Q: What does r²SCAN give for the Y-Au-In compound Y2Au2In (P4/mbm)?
A: The total magnetic moment per atom is 0.00 Bohr magnetons per atom.